DFT results

alpha-cristobalite SiO2 (101) surface carrying 4.9 × 10¹⁴ single silanols/cm², gain peak (mostly the bend of OH bonded to Si) in the infrared difference spectrum (after less before, reacting groups only, field normal to the surface, 20 cm-1 line width) of the step O-HfCl3* + NH3 → O-HfCl2(NH2)* + HCl (earlier: HfCl4 binds at O-H and loses Cl as HCl), simulation cell of 1.6 nm²; r2SCAN+rVV10 (remark: such values missed their lab check in r2SCAN+rVV10; the product may have lower forms); harmonic normal-mode frequency: 1153 1/cm
otherwise H-terminated Si(001)-2×1, band of the Ge-H stretch of GeH bonded to three Si (one mode per cell) at the reacting site after the step Cl* + H* → HCl(g) (with one atom from each of two neighbouring top atoms that aren't dimerised (SiH-Cl and GeH-H); each site atom also has an outer H), simulation cell of 2.4 nm²; r2SCAN+rVV10 (remark: the product may have lower forms); harmonic normal-mode frequency: 2070 1/cm; Morse estimate of the anharmonic vibrational wave number: 1991 1/cm; harmonic wavenumber after deuteration (H → D): 1474 1/cm
adsorbate-free Ru(0001), band of the in-plane vibration of H bonded to three Ru (the lower in wavenumber of 2 such; one mode per cell) at the reacting site after the step NH3 → NH2* + H* (NH3 dissociates at a bond to H), simulation cell of 1.0 nm²; r2SCAN+rVV10 (remark: such values missed their lab check in r2SCAN+rVV10; the product may have lower forms); harmonic normal-mode frequency: 805 1/cm; harmonic wavenumber after deuteration (H → D): 571 1/cm
α-Al2O3 (R-3c), (C_{Al} + O_{i}) complex, charge +1, C1 symmetry, local vibrational mode: the highest of 4, mainly a stretch of O-C; r2SCAN (remark: its lab check passed, but had no case like this); mode frequency (harmonic): 1132 1/cm; ω_harm (¹²C → ¹³C at the defect's C): 1100 1/cm; ¹⁸O-labelled mode wavenumber in the harmonic approximation (label replacing one ¹⁶O at 1.38 Å from the C of the defect): 1124 1/cm
otherwise hydrogen-covered germanium (110) face, band of the symmetric Si-H stretch of SiH3 bonded to Ge (one mode per cell) at the reacting site before the step SiH3* → SiH* + H2(g) (at two bonded surface atoms (Ge-SiH3 and Ge-H)), simulation cell of 1.4 nm²; rev-vdW-DF2; harmonic normal-mode frequency: 2124 1/cm
β-Si3N4(0001) surface terminated with 6.0 NH2 and 6.0 NH per nm², gain peak (mostly the N-H stretch of hydrogen-bonded NH bonded to two Si; the higher in wavenumber of 2 such) in the infrared difference spectrum (after less before, reacting groups only, field normal to the surface, 20 cm-1 line width) of the step N-H* + SiMe2(NMe2)2 → N-SiMe2(NMe2)* + HNMe2, simulation cell of 1.5 nm²; r2SCAN+rVV10 (remark: such values missed their lab check in r2SCAN+rVV10; the product may have lower forms); harmonic normal-mode frequency: 3347 1/cm
gaseous TaHF⁻, triplet, anion of: fluorohydridotantalum; ωB97X-D3(BJ); harmonic frequency 1 of 3 (lowest to highest): 205 1/cm; harmonic frequency 2 of 3 (lowest to highest): 570 1/cm; harmonic frequency 3 of 3 (lowest to highest): 1530 1/cm
monoclinic HfO2 (P21/c), (Zr_{Hf} + N_{i}) complex, charge +2, C1 symmetry, local vibrational mode: the highest of 2; PBEsol at r2SCAN's lattice (remark: its lab check passed, but had no case like this); mode frequency (harmonic): 1077 1/cm
amorphous Si2N2O with 1.7 NH2, 3.4 OH and 3.4 NH per nm², band of the Si-O stretch of OH bonded to Si (mixed with the motion of the slab's own bonds; the higher in wavenumber of 2 such; 3 modes per cell), 1.2 nm² cell; r2SCAN+rVV10 (remark: such values missed their lab check in r2SCAN+rVV10; one small patch, and a learned potential made the glass); intensity-weighted average harmonic wavenumber: 958 1/cm